When a substitutional Ir impurity at the Pt site (site 1 of 4) in AgPt9V2 (No. 123) (1 in 18) is calculated with GGA-PBEsol, the substitution energy E_sub is 0.82 eV.
When TaZrHfS6 (No. 149) is calculated with HSE06+D3(BJ) (remark: doubtful: it includes the strain energy of another functional's geometry), the formation energy from the elements is -1.61 eV per atom.
We ran r²SCAN+D3(BJ) on SeS2 (No. 1) and found that its lattice parameter a is 4.573 Å, its cell length b is 6.268 Å and its unit-cell edge length c is 6.285 Å.
When a (100) film of PdAuSn6Sb2 (about 12 Å thick (on the ordered crystal's own axes), with Bi for the outermost Sn) is calculated with BEEF-vdW, the electron work function is 4.27 eV.
When LaCoAl6 (P4/mmm) is calculated with AM05, the electronic DOS in a window of about ±0.4 eV centered on the Fermi energy is 0.395 states/eV per atom.
When a substitutional Ag impurity at the In site in InCu4Dy (No. 216) (1 in 4) is calculated with HSE06 (remark: doubtful: the cells may be in different spin or electronic states, so their differences needn't come from the stated change), the electronic DOS in a window of about ±0.4 eV centered on the Fermi energy is 0.273 states/eV per atom, the spin polarisation near the Fermi level is -5.89 %, the total magnetic moment per cell is 20.33 Bohr magnetons and the highest spin magnetic moment among all atomic sites is 5.043 Bohr magnetons.
When a 2D form of ordered Hf0.75Ti0.25Se2 (No. 166) (2 layers) is calculated with r²SCAN+D3(BJ), the conduction band minimum below the vacuum level is 5.31 eV.
When WTl2Br6 (No. 87) is calculated with PET-OMAD-S (machine-learned potential), the volume is 29.1 Å³/atom.
When HfSb2 (No. 129) is calculated with r²SCAN, the electronic DOS in a window of about ±0.4 eV centered on the Fermi energy is 0.325 states/eV per atom.
We ran PBEsol+DMFT on Heusler Co2FeGe and found that its largest screened d-shell local moment in the paramagnetic phase is 2.573 Bohr magnetons and its largest instantaneous d-shell magnetic moment is 2.760 Bohr magnetons.
When a substitutional Mn impurity at the Fe site in Au2Pd5Fe (No. 139) (1 in 4) is calculated with GGA-PBEsol, the substitution energy E_sub is -0.69 eV.
When the (11-20) surface plane of SmKS2 (No. 166) (4.1 Å film) is calculated with r²SCAN, the calculated bandgap is 0.81 eV.
When the (110) surface plane of Pt2YMg (No. 225) (4.7 Å film) is calculated with LDA (remark: doubtful: it includes the strain energy of another functional's geometry), the surface energy is 1.39 J/m².
When Co4RuSi5 (No. 65) is calculated with PET-OMat-S (machine-learned potential), the Hill-averaged shear modulus GH is 50.22 GPa, the VRH Young's modulus is 139.3 GPa, the highest phonon frequency at q = 0 for the cell used in the calculation is 373.5 cm⁻¹, the Voigt-Reuss-Hill Poisson ratio ν_VRH is 0.387, the longitudinal sound velocity vl (polycrystalline) is 6.209 km s⁻¹ and the isotropic aggregate VS is 2.670 km s⁻¹.
When a substitutional Rh impurity at the Ti site (8-fold site) in Mn5Si3-type Ti5Si3 (1 in 20) is calculated with mBEEF (remark: doubtful: it includes the strain energy of another functional's geometry), the substitution energy E_sub is -0.08 eV.
When Ag8Cr (No. 139) is calculated with r²SCAN, the formation energy from the elements is 0.07 eV per atom.
We ran LDA on KCsO (No. 12) (remark: doubtful: it includes the strain energy of another functional's geometry) and found that its formation energy from the elements is -1.15 eV per atom.
When the (110) surface plane of PbCa4Te5 (No. 139) (9.5 Å film) is calculated with HISS, the ionisation energy is 4.88 eV.
When TiVS2 (P-31m) is calculated with WC (remark: doubtful: it includes the strain energy of another functional's geometry), the formation energy from the elements is -1.30 eV per atom.
We ran ωB97X on a substitutional Ge impurity at the O site in anatase (TiO2) (1 in 20) and found that its calculated HOMO-LUMO gap is 5.512 eV.
We ran BEEF-vdW on the (110) surface plane of Co4Mn (No. 87) (3.9 Å film) (remark: doubtful: it includes the strain energy of another functional's geometry) and found that its surface energy is 2.36 J/m².
When the (010) surface plane of Al2Si2O7 (No. 14) (9.3 Å film) is calculated with N12-SX, the ionisation energy is 8.97 eV.
We ran HSE06+D3(BJ) on ordered HfTe0.5S1.5 (No. 164) (remark: doubtful: it includes the strain energy of another functional's geometry) and found that its formation energy from the elements is -1.62 eV per atom.
When a (110) film of Ir4Co5 (about 11 Å thick ({100} on the underlying cubic axes), with Ru for the outermost Co) is calculated with r²SCAN, the electronic DOS in a window of about ±0.2 eV centered on the Fermi energy is 1.261 states/eV per atom, the spin polarisation near the Fermi level is -20.23 % and the highest spin magnetic moment among all atomic sites is 1.944 Bohr magnetons.